CsTlAgI3 [P21/m]
functional: r²SCAN+rVV10
EFG V_zz (Cs): -3.13 ×10²¹ V/m²
quadrupole asymmetry parameter for cesium: 0.31
magnitude of C_Q(Cs): 0.259 MHz
maximum cesium nuclear quadrupole resonance (NQR) frequency: 0.055 MHz
EFG V_zz (Tl): -2.69 ×10²¹ V/m²
quadrupole asymmetry parameter for thallium: 0.76

orthorhombic Mg2Ag7ZnSb2 [Cmmm]
functional: r2SCAN
bare Drude plasma energy: 4.69 eV
minimum principal-axis bare plasma energy ħω_p,min: 4.48 eV
lowest plasmon energy: 10.63 eV
negative of the ratio of the real to the imaginary part of the permittivity at 633 nm: 0.44
opaque-surface solar absorptance α_sol: 37 %
visible light transmission (VLT) through a 10 nm film: 27 %

monoclinic Sc3FeSn3 [C2/m], 119Sn Mössbauer resonance
functional: r2SCAN
mean isomer shift δ with respect to CaSnO3 or SnO2: 1.80 mm/s

orthorhombic Ti5Rh2In4 [Pbam]
functional: r2SCAN
⟨q_Bader⟩(Ti): 1.17 e
⟨q_Bader⟩(Rh): -1.68 e
⟨q_Bader⟩(In): -0.62 e